Task: estimate the ωB97M-V with measured sublimation enthalpies and rev-vdW-DF2's formation energy of the solid result for the reaction Ti(N(CH3)2)3Cp(g) + 1/2 Si2H6(g) → TiSi(s) + 3 CH3NCH2(g) + 5/2 C2H4(g) + 1/2 H2(g) (remark: this method missed its lab check).
Answer: 298 K reaction enthalpy 2.95 eV

Q: What does CCSD(T) with measured sublimation enthalpies give for the reaction Ni(tmeda)Cl2(g) + 1/2 N2H4(g) → Ni(s) + tmeda(g) + 1/2 N2(g) + 2 HCl(g) (tmeda: tetramethylethylenediamine)?
A: The 298 K reaction enthalpy is 0.99 eV.

Task: estimate the ωB97M-V with measured sublimation enthalpies result for the reaction 2 WOCl4(g) → W(s) + WO2Cl2(g) + 3 Cl2(g) (remark: this method missed its lab check).
Answer: 298 K reaction enthalpy 6.26 eV

Task: estimate the ωB97M-V with measured sublimation enthalpies and rev-vdW-DF2's formation energy of the solid result for the reaction MoCl5(g) + 11/3 SiH3CH3(g) → MoSi2(s) + 5/3 SiCl3CH3(g) + 9/2 H2(g) + 2 CH4(g) (remark: this method missed its lab check).
Answer: 298 K reaction enthalpy -7.66 eV

Task: estimate the CCSD(T) with measured sublimation enthalpies and rev-vdW-DF2's formation energy of the solid result for the reaction Ti(CH3)2Cp2(g) + Si2H6(g) → TiSi2(s) + 2 CpH(g) + 1/2 C2H4(g) + 2 H2(g) + CH4(g).
Answer: 298 K reaction enthalpy -0.56 eV

Task: estimate the ωB97M-V with measured sublimation enthalpies and rev-vdW-DF2's formation energy of the solid result for the reaction Co(iPr-amd)2(g) + 2 SiCl4(g) + H2(g) → CoSi2(s) + 6 C2H4(g) + 4 HCN(g) + 8 HCl(g) (iPr-amd: N,N'-diisopropylacetamidinate) (remark: this method missed its lab check).
Answer: 298 K reaction enthalpy 15.19 eV

Task: estimate the CCSD(T) with measured sublimation enthalpies and rev-vdW-DF2's formation energy of the solid result for the reaction Sc(N(CH<sub>3</sub>)<sub>2</sub>)3(g) + 3 Al(CH<sub>3</sub>)<sub>3</sub>(g) → Al<sub>3</sub>Sc(s) + 3 CH<sub>3</sub>NCH<sub>2</sub>(g) + 3 C<sub>2</sub>H<sub>6</sub>(g) + 3 CH<sub>4</sub>(g).
Answer: 298 K reaction enthalpy -0.94 eV

Task: estimate the ωB97M-V with measured sublimation enthalpies result for the heterogeneous reaction Rh(CH<sub>2</sub>CHCH<sub>2</sub>)(CO)<sub>2</sub>(gas) + 4 O<sub>2</sub>(gas) → Rh(solid) + 5 CO<sub>2</sub>(gas) + 5/2 H<sub>2</sub>(gas) (remark: this method missed its lab check).
Answer: 298 K reaction enthalpy -18.29 eV

Q: What does ωB97M-V with measured sublimation enthalpies give for the reaction Ru(dmbd)(CO)3(g) + 17/3 O3(g) → Ru(s) + 6 CO2(g) + 3 CO(g) + 5 H2O(g) (dmbd: 2,3-dimethylbutadiene) (remark: this method missed its lab check)?
A: The 298 K reaction enthalpy is -45.99 eV.

Q: What does ωB97M-V with measured sublimation enthalpies give for the reaction MoO2Br2(g) + 5/3 BH3(g) → Mo(s) + 2/3 BBr3(g) + BH2OH(g) + H2O(g) (remark: this method missed its lab check)?
A: The 298 K reaction enthalpy is -3.79 eV.

Q: What does ωB97M-V with measured sublimation enthalpies give for the reaction Ir(acac)3(g) + 9/2 O2(g) → Ir(s) + 15 CO(g) + 21/2 H2(g) (acac: acetylacetonate) (remark: this method missed its lab check)?
A: The 298 K reaction enthalpy is -5.14 eV.